First-principles data

1. Y3CO (C2/m, #12): r2SCAN meta-GGA cohesive energy 6.06 eV/atom, states at Fermi level 0.359 per eV per atom
2. Ga15P5Se11 (Cm, #8): r²SCAN+rVV10 cohesive energy 3.59 eV/atom